Computed values

When the reaction Ge-O-H* + LaCp3 → Ge-O-La(C5H5)2* + CpH (next cycle's ligand exchange; following O-H* + GeCl4 → O-GeCl3* + HCl and then O-GeCl3* + H2O → O-GeCl2(OH)* + HCl and then O-GeCl2(OH)* + H2O → O-GeCl(OH)2* + HCl and then O-GeCl(OH)2* + H2O → O-Ge(OH)3* + HCl; the grafted Ge is bonded to one O of the surface) on α-cristobalite SiO2(101) with a single-silanol surface concentration of 4.9 × 10¹⁴ cm⁻² (1.63 nm² surface cell) is calculated with HSE06-D3(BJ)//r2SCAN+rVV10 (remark: not checked against measurements), the energy change on reactant adsorption (adsorbed minus separated) is -1.49 eV, the ΔE_rxn (separated reactants → separated products) is -0.54 eV, the overall reaction energy at the most favourable site found (isolated reactants → isolated products) is -1.03 eV, the ΔE (separated reactants → adsorbed products, before desorption) is -1.23 eV and the E_des of the gas-phase product is 0.69 eV.